Computed values

- monoclinic Ni₃Pt₅GeSi₃ (Pm): PET-OMat-S (machine-learned potential) (remark: doubtful: the cell and its end members may not have kept one structure) energy of mixing from Ni8GeSi3 and Pt8GeSi3 in the Pm structure 26.98 meV/atom